Calculated properties

formula & space group & method & calculated band gap [eV] \\
\hline
C1 O4 Si1 & No. 20 & HSE06@PBE & 8.6 \\